Computed values

an adlayer of atomic H on Ru/Si-terminated CsCl-type RuSi(110), 0.97 nm² cell; r2SCAN+rVV10//rev-vdW-DF2 (remark: not checked against measurements); average formation energy per adsorbate at a coverage of 14.4 nm⁻², relative to gas-phase H2 -0.23 eV; average formation energy per adsorbate at a coverage of 16.5 nm⁻², relative to gas-phase H2 -0.22 eV
RuF2* → RuF* + F* on the Al-terminated RuAl(100) surface; harmonic transition-state theory on r2SCAN+rVV10//rev-vdW-DF2 (remark: the same calculation in rev-vdW-DF2 missed its lab check on barriers; the barrier may be too low, as DFT didn't follow the whole path; an earlier saddle may be higher); log10 of the rate constant of the forward reaction in s⁻¹ at 200 °C 10.6; log10 of the rate constant of the forward reaction in s⁻¹ at 300 °C 11.1; log10 of the rate constant of the forward reaction in s⁻¹ at 400 °C 11.4; log10(k_rev/s⁻¹) at 300 °C, per site at unit coverages 9.8
amorphous indium gallium zinc oxide with an atomic ratio of In:Ga:Zn = 5:1:6, In atom (bonded to 5 O at 2.07 to 2.20 Å), defect-free, quenched sample 2; r2SCAN with semicore states (remark: such values missed their lab check, which had only other elements; a learned potential made the glass); C_Q(¹¹⁵In) 234 MHz
TiCl2* + H* → TiCl* + HCl* on TiN(100) (N/Ti termination); optB88-vdW//rev-vdW-DF2 (remark: the same calculation in rev-vdW-DF2 missed its lab check; the saddle is only one stage's, and another may be higher; freeing the products takes more than this barrier; DFT didn't follow the whole path; a reactant or product has no intact minimum); barrier height from the separately adsorbed reactants 2.82 eV
bare a-InGaZnO4 surface, Cl atom (bonded to Si, and to Zn of the surface) of intact adsorbed SiMe3Cl, coverage 0.86 per nm²; PBEsol ΔSCF on r2SCAN+rVV10 geometries (remark: its lab check passed, but had no case like this; one small patch, and a learned potential made the glass; at best metastable, as a reacted form is lower); Cl 2p3/2 XPS peak position on a binding-energy scale zeroed at the adsorbate-free surface's vacuum level and calibrated with one measured line 206.06 eV
(CH3)3CN adlayer on the Mo(111) surface, 1.2 nm² cell; optB88-vdW//rev-vdW-DF2 (remark: not checked against measurements; the surface itself rearranges; a forced packing, past saturation); ΔEf per adsorbate at θ = 5.8 nm⁻² (ref. CH4(g), NH3(g), H2(g)) 3.37 eV
CHC(CH)NCH* → CHCCH* + HCN* on Si-terminated CoSi2(111); rev-vdW-DF2; breaking N-C bond distance at the TS 2.15 angstrom; transition-state imaginary-mode wavenumber with immobile slab atoms, sign dropped 263 cm^-1; Bader charge on the adsorbate in the transition state (net) -2.84 e; zero-point energy correction to the forward activation energy -0.10 eV
4H-SiC [P63mc], H on C's site, 4H polytype, quasi-cubic (k) C site, charge +1, H relaxed off the site; r²SCAN; distance of the hydrogen atom from its nominal lattice position 0.99 angstrom
Dy-doped polar orthorhombic ZrO2 (Pca2₁) with Dy on 6.25% of cation sites and charge-compensating vacancies on 1.56% of O sites, stress-free, one quasi-random Zr30Dy2O63 cell, single domain, axis 1 the long one and 3 along the polarization as counted from fluorite; HSE (remark: not checked against measurements); piezoelectric modulus d33 -1.4 pm/V; piezoelectric modulus d31 -3.4 pm/V; piezoelectric modulus d32 -2.7 pm/V; piezoelectric modulus d15 -3.7 pm/V; piezoelectric modulus d24 7.5 pm/V; d33,f of a substrate-clamped film along the c axis -3.23 pm/V
bcc Mo(110)/bcc Mo(110) contact with a bcc Ta(110) interlayer 2 atomic planes thick, listed from the bottom up, strained by up to 3.1%, close-packed rows parallel; r²SCAN (remark: an idealized interface); interface distance d_int between Ta and the top Mo 2.27 angstrom; separation of the closest Ta–Mo atom pair across the boundary between the Ta and the upper Mo 2.78 angstrom
removal of one fluorine atom from an isolated GeF2I2 molecule to leave GeFI2; CCSD(T)//ωB97X-D3(BJ) (remark: not checked against measurements); bond dissociation energy D_0 5.05 eV
SiO2 on the {0001} faces of 4H-SiC (structural model 3), Si atom (bonded to 3 O at 1.67 to 1.78 Å and 2 C at 1.95 to 2.09 Å; bonded to the added C; 1.2 Å into the amorphous SiO2 from the interface at the C face (000-1) of 4H-SiC) at interstitial C (charge -1; spin moment 1 μB; 0.4 Å into the amorphous SiO2 from the interface at the C face (000-1) of 4H-SiC) in a stack; PBEsol ΔSCF on HSE06 geometries (remark: atoms' shifts narrowly missed their lab check; one small model of the interface; a lower structure may be missing; the frozen core made Si's shifts 12% too large in test molecules); final-state component of the Si 2p CLS vs. the same atom in the defect-free cell -0.32 eV
HfO2 [#29], Pd at an interstitial site (Pd_i), with the pure elements as reservoirs; HSE (remark: a lower state may be missing; a hybrid suits this metal reservoir poorly; not checked against measurements); ΔEf(q = -2) with the Fermi energy at the VBM 15.07 eV; ΔEf(q = -4) with the Fermi energy at the VBM 26.18 eV
one Ti atom on free-standing monolayer 1T-HfS2 with one S vacancy in the upper face; HSE06+rVV10 on r2SCAN+rVV10 geometries (remark: not checked against measurements; may not be converged); through-sheet diffusion barrier from above, starting at the landing site 2.38 eV; Eb(bottom→top) through the sheet, referenced to the landing site 2.70 eV
t-HfO2:Ba (P42/nmc) with 3.12% Ba on the cation sublattice and 1.56% charge-compensating V_O on the O sublattice, clamped to the polar phase's (001) plane at +1% biaxial strain, in its own lowest orientation, one quasi-random Hf31BaO63 cell; DFT-LDA (remark: the same calculation in r2SCAN+rVV10 missed its lab check; the tetragonal cell is distorted, and is tetragonal only on average); εr^S (static, mean) 32.2; out-of-plane static dielectric constant (constant strain, c axis in plane) 34.4; ε_min^S (static, smallest principal value) 24.8; intermediate principal static dielectric constant at constant strain 32.2; greatest principal value of the static relative permittivity tensor at zero strain change 39.6
adlayer of tmeda on Ni(111), 1.32 nm² cell, tmeda: tetramethylethylenediamine; optB88-vdW//rev-vdW-DF2 (remark: not checked against measurements); coverage-averaged adsorption energy at 0.8/nm², per adsorbate, negative when stable -1.81 eV; coverage-averaged adsorption energy at 1.5/nm², per adsorbate, negative when stable -1.62 eV; coverage-averaged adsorption energy at 2.3/nm², per adsorbate, negative when stable -1.33 eV; coverage-averaged adsorption energy at 3.0/nm², per adsorbate, negative when stable -1.21 eV
InAs, In-site Hf (Hf_In); HSE (remark: a further charge may be stable; this method missed its lab check); maximum stable charge state, q_max 1 e; q_min (lowest stable charge state) 0.00 e
wurtzite AlN alloyed with Y at 16.7% of the cation sites, (0001) film at -3% biaxial strain, one quasi-random Al40Y8N48 cell; r2SCAN+rVV10; average Born effective charge of Al perpendicular to the c axis 2.56 e; mean c-axis Born effective charge of Al 2.68 e; average Born effective charge of Y perpendicular to the c axis 3.30 e; mean c-axis Born effective charge of Y 3.39 e; average Born effective charge of N perpendicular to the c axis -2.68 e; mean c-axis Born effective charge of N -2.80 e
the gas-phase ion-pair formation e⁻ + Mo(NtBu)Br → Mo(NtBu)⁺ + Br⁻ + e⁻; r2SCAN-D4//ωB97X-D3(BJ) (remark: not checked against measurements); thermodynamic threshold (T = 0 K) 7.06 eV
substitutional N on the O site in amorphous Ga-Zn-O (Ga:Zn = 5:1), at an O site originally bonded to Ga at 1.83 Å, Ga at 1.84 Å, Ga at 1.92 Å; HISS (remark: a learned potential made the glass; not checked against measurements, and a related check on crystals missed; a single hole may be bound too weakly; one site in one model); (+/0) defect level below the bottom of the conduction band 2.60 eV; (0/−) defect level below the bottom of the conduction band 2.41 eV; (+/0) defect level above the top of the valence band 1.73 eV; (0/−) defect level above the top of the valence band 1.92 eV
orthorhombic Pca2_1 HfO2 with La and Ge on 12.5% and 6.25% of the cation sites and compensating V_O on 3.12% of the O sites, stress-free, one quasi-random Hf26La4Ge2O62 cell; r2SCAN+rVV10 (remark: the polar phase is strongly distorted; the cell is held, and may deform if free); εr^S (static, mean) 24.5; εa at fixed strain (static, long axis) 19.4; κ along b (static, fixed strain) 26.0; εc at fixed strain (static, polar axis) 28.0
the first intermediate in the aqueous cleavage of the In-O bond of In(OH)2(H2O)-OZn(OH)(H2O)2 (a cluster model of an oxide of In, Ga, Zn or Sn, such as IGZO or ITO) by H3PO4, 3 further explicit waters, etchant at 1 mol/L, a path on which the metal first binds the new group; at this point: with the bond whole and a new group other than water on the metal; B3LYP-D4/C-PCM; In–O(leaving group) distance 2.108 angstrom
Si(111), with one H on each top Si atom, band of the antisymmetric deformation of CH3 bonded to N (the higher in wavenumber of 2 such; 3 modes per cell) at the reacting site after the step Si-H* + Hf(NEtMe)4 → Si-Hf(NEtMe)3* + HNEtMe, 1.2 nm² cell; r2SCAN+rVV10 (remark: not checked against measurements; this method's intensities are noisy on Si and Ge, and weak ones by twofold or more; the product may have lower forms); infrared intensity I⊥ (per cell, field perpendicular to the surface plane) 15 km/mol
GaAl7N8 [Cm], Zr on Ga's site, an ordered alloy; r²SCAN; shortest Zr–N separation, defect charge +1 2.05 angstrom; Zr off-site displacement, q = +1 0.07 angstrom
bare C54-TiSi2(001), surface Ti atom (bonded to 7 Si, and to N of the adsorbate; level with the adsorbate-free surface's top heavy atom) beside intact adsorbed aniline, coverage 0.64 per nm²; r2SCAN+rVV10 (remark: the thin slab distorts; the surface is metastable, as it has a lower form; a bond of the surface opens); min. Ti-Si bond distance 2.54 angstrom; longest Ti–Si bond length 2.90 angstrom; substrate–adsorbate bond distance d(Ti–N) 2.30 angstrom
MgO [Fm-3m], vacancy of Mg, charge +2, spin 2, about D4h symmetry, nucleus: Mg with 6 O at 2.06 to 2.11 Å, 4.74 Å from the atom with the most spin, mean of 2 alike; r2SCAN on HSE06 geometries (remark: HSE06, which gave the structure, may spread the hole too far); ²⁵Mg nuclear quadrupole coupling constant -1.52 MHz; Voronoi spin population of the atom 0.003 electrons
substrate-free Hf0.5Zr0.5O2 film 6 cation layers thick, cut parallel to the (001) plane of the monoclinic P21/c crystal, Hf and Zr in alternate planes, with 1 HCl taken up on each face per 27 Å² cell; r2SCAN+rVV10 (remark: not checked against measurements); tensile surface stress along the 5.11 Å in-plane lattice vector (compression negative) 0.95 N/m; in-plane surface stress normal to the 5.11 Å lattice vector (positive = tensile) -1.57 N/m; absolute value of the shear surface stress τxy with x parallel to the 5.11 Å lattice vector 1.87 N/m
gaseous InCl3⁻, doublet, anion of: indium trichloride; ωB97X-D3(BJ); zero point energy (ZPE) 0.072 eV
wurtzite AlN with Ca on 4.17% of the cation sites and Zr on 4.17% of the cation sites, stress-free, one quasi-random Al44Ca2Zr2N48 cell; HSE; longitudinal sound velocity v33^D 10.25 km s⁻¹
RhTe2 [#205], r2SCAN structure; r2SCAN + SOC + Boltzmann transport with a constant mean free path (remark: not checked against measurements); orbital magnetoresistance with the field perpendicular to the current (three-axis average, field × mean free path = 100 T nm) 2.3 %; orbital magnetoresistance with the field perpendicular to the current (three-axis average, field × mean free path = 1000 T nm) 54 %; longitudinal orbital magnetoresistance Δρ/ρ at Bℓ = 100 T nm, averaged over three axes 0.68 %; longitudinal orbital magnetoresistance Δρ/ρ at Bℓ = 1000 T nm, averaged over three axes 16 %
fcc Ir Σ7 (321)[-111] symmetrical tilt boundary containing Si, one solute atom per 0.83 nm²; RPBE (remark: only its sign in r2SCAN was checked against measurements); Rice-Wang change in work of separation per solute atom, solute at its most stable site on either fracture surface (negative if embrittling) -0.95 eV
short-circuited metal-insulator-metal stack (metal: W(110), insulator: wurtzite Al0.75Sc0.25N(0001)), 8 cation planes thick, ordered alloy with zigzag chains of the rarer cation, bcc W strained to fit the film, abrupt single-domain model; r2SCAN+rVV10 (remark: not checked against measurements; the electrode is strained by up to 6.7%); polarization along the film normal for the mid-film geometry at zero electric field, with respect to the layered hexagonal structure 120.7 μC cm⁻²; dielectric displacement at the film centre 123.1 μC cm⁻²; out-of-plane strain εzz in the middle of the film (vs. bulk at the same in-plane lattice constants) 0.3 %